## Sc2Al2AsS3 [Imm2]
PET-OMAD-S (machine-learned potential) results
ΔH_f: -1.12 eV/atom

## GaAlIn₂O₆ [Cm]
r²SCAN results
remark: doubtful: it includes the strain energy of another functional's geometry
ΔH_f: -2.20 eV/atom